Within HSE, P replacing Si near the interface of Si4O5N2 on Si(001) (depth in Si = 1.0 Å, relative to interface 1) (remark: one site in one model; a metastable level; this method missed its lab check) is found to have an Et − Ev (0/-1), Si of 1.10 eV.
an O vacancy with added S near the interface of HfO2/SiO2 on Si(001) (depth 0.1 Å into a-SiO2 above interface 1, the upper Si(001) face) was studied in HISS (remark: one site in one model; a metastable level in HSE06; the defect moves or rebonds away from this site; includes a wider rearrangement of the stack; the same calculation in HSE06 missed its lab check), where its Et − Ev (+2/+1), Si equals 0.42 eV.
Within TASK, H at an interstitial site near the interface between (001)-oriented silicon and its SiO2 overlayer in model 2 (interface 2, 7.0 Å deep in Si, 2 bonded Si neighbours when charged +1, 1 when charged -1) (remark: one site in one model; a metastable level in HSE06; its depth differs with its charge; the same calculation in HSE06 missed its lab check) is found to have an Et − Ev (0/-1), Si of 0.62 eV.